First-principles data

PBEsol predicts that hydrogen interstitial migration in cubic scandium oxide (Ia$\bar{3}$) (path: the lowest for long-range travel, charge -1) (remark: a rival form or path lies close; not checked against measurements) has a lowest eigenvalue of the saddle-point elastic dipole tensor relative to the orientation-averaged ground state (positive for lattice expansion) of -2.0 eV, a second-largest eigenvalue of the migration dipole tensor P$_{sad}$ − ⟨P$_{gs}$⟩, ground state averaged over its orientations, positive sign for dilation of -0.1 eV and a max. principal value of the migration dipole tensor, transition state minus orientational average of the ground state (> 0 for expansion) of 6.8 eV. HSE06 gives V migration by the interstitial mechanism in rhombohedral LaAlO3 (R-3c) (path: the lowest for long-range travel along one line, charge +2) (remark: rough, as the host's stress is far from linear; a rival form or path lies close; the supercell may bias an open shell's anisotropy; not checked against measurements) a lowest eigenvalue of the saddle-point elastic dipole tensor relative to the orientation-averaged ground state (positive for lattice expansion) of -10.8 eV, a second-largest eigenvalue of the migration dipole tensor P$_{sad}$ − ⟨P$_{gs}$⟩, ground state averaged over its orientations, positive sign for dilation of -6.9 eV and a max. principal value of the migration dipole tensor, transition state minus orientational average of the ground state (> 0 for expansion) of 23.8 eV. PBEsol gives vacancy-mediated indium diffusion on the cobalt sublattice in hcp cobalt (path: the lowest for long-range travel) (remark: a rival form or path lies close; the same calculation in RPBE missed its lab check) a lowest eigenvalue of the saddle-point elastic dipole tensor relative to the orientation-averaged ground state (positive for lattice expansion) of -2.7 eV, a second-largest eigenvalue of the migration dipole tensor P$_{sad}$ − ⟨P$_{gs}$⟩, ground state averaged over its orientations, positive sign for dilation of 4.0 eV and a max. principal value of the migration dipole tensor, transition state minus orientational average of the ground state (> 0 for expansion) of 6.6 eV. r2SCAN predicts that platinum interstitial migration in ZrSiO$_{4}$ (zirconium silicate) (I4$_{1}$/amd) (path: the lowest for long-range travel along one line, charge 0) (remark: a rival form or path lies close; not checked against measurements) has a lowest eigenvalue of the saddle-point elastic dipole tensor relative to the orientation-averaged ground state (positive for lattice expansion) of 0.1 eV, a second-largest eigenvalue of the migration dipole tensor P$_{sad}$ − ⟨P$_{gs}$⟩, ground state averaged over its orientations, positive sign for dilation of 1.6 eV and a max. principal value of the migration dipole tensor, transition state minus orientational average of the ground state (> 0 for expansion) of 6.5 eV.